Simulation summary

Task: estimate the PBEsol+DMFT result for Co2In3 (P-3m1).
Answer: largest lasting moment of a d shell in the paramagnet 0.402 μB and largest instantaneous moment of a d shell 1.432 μB

Task: estimate the PBEsol+DMFT result for Va_{Sr}^0 (site 1 of 2) in Sr3Fe2SnO9 (P-3) (45-atom cell).
Answer: largest lasting moment of a d shell in the paramagnet 3.542 μB and largest instantaneous moment of a d shell 3.733 μB

Q: What does PBEsol+DMFT give for Co3B (Pnma)?
A: The largest lasting moment of a d shell in the paramagnet is 0.542 μB, the largest instantaneous moment of a d shell is 1.528 μB and the mass enhancement of the quasiparticles is 1.878.

Q: What does PBEsol+DMFT give for Mn3Rh2Se8 (C2/m) (remark: not the ground state)?
A: The largest lasting moment of a d shell in the paramagnet is 4.408 μB and the largest instantaneous moment of a d shell is 4.462 μB.